crystal & case & functional & remark & position of the +1/0 defect level above the bixbyite In$_{2}$O$_{3}$ valence band maximum [eV] & position of the -1/-2 defect level above the bixbyite In$_{2}$O$_{3}$ valence band maximum [eV] \\
\hline
interstitial oxygen close to the interface of amorphous Al$_{2}$O$_{3}$ with the (001) face of In$_{2}$O$_{3}$ in the bixbyite structure & 1.9 Å into the amorphous Al2O3 from interface 2, bonded to 2 Al + 1 In at charge +2, bonded to 4 Al at charge -2 & DFT-r2SCAN & one site in one model; one charge is only metastable; the glass itself may hold the carrier; the defect moves or rebonds away from this site; its depth differs with its charge; the same calculation in HSE06 missed its lab check & 0.34 & 1.73 \\